The etch step (*Ge)2(*GeH)GeH + H(g) → (*Ge)2GeH2 + *GeH• (H• breaking the Ge-Ge dimer bond) on Ge(100)-(2×1), with one H on each dimer atom (1.28 nm² cell) was studied in r²SCAN+rVV10, where its length of the new Ge-H bond in the product equals 1.54 Å.

Within r²SCAN+rVV10, the etch step (*Ge)GeF3 + HF(g) + H2O(g) → *GeH + GeF4(g) + H2O(g) (HF breaking the last Ge-Ge back bond, with H2O as the proton's relay; once the site has reacted with 2 HF) on Si0.5Ge0.5(100)-(2×1), with one H on each dimer atom (1.22 nm² cell) (remark: one random arrangement of the alloy) is found to have a length of the new Ge-H bond in the product of 1.53 Å.

Within r²SCAN+rVV10, the etch step H(g) → H (on its neighbour Ge), with the surface's Si-Ge parted (the first reaction of H• near the Si-Ge back bond of (*Ge)2(*GeH)SiH; Ge in place of three of the site's Si neighbours) on Si(100)-(2×1), with one H on each dimer atom (1.18 nm² cell) is found to have a length of the new Ge-H bond in the product of 1.56 Å.